Simulation summary

Within r2SCAN meta-GGA, NaSbBr2F2 in P-1 is found to have a density of 4.17 g/cm³, an energy above competing phases of 7 meV/atom and a cohesive energy of 3.21 eV/atom.
CeNiC2 in Amm2 was studied in r2SCAN meta-GGA, where its formation energy equals -0.34 eV per atom.